1. Ca₂CuAlO₅ (space group Ima2): r²SCAN C11 199 GPa, C12 117 GPa, C13 93.4 GPa, C22 246 GPa, C23 90.6 GPa, C33 229 GPa